* clean Co(0001), surface Co atom (bonded to 9 Co, and to Si and Cl of the adsorbate; 0.2 Å above the adsorbate-free surface's top heavy atom) beside reacted SiCl4 (split into Cl2Si (on Co) and 2 × Cl (on Co)), θ = 1.19 nm⁻²: r2SCAN+rVV10 (remark: other products may be lower) Co-Co bond length (min) 2.40 Å, length of the longest cobalt–cobalt bond 2.54 Å, Co–Si bond length to the adsorbate 2.35 Å, Co–Cl bond length to the adsorbate 2.37 Å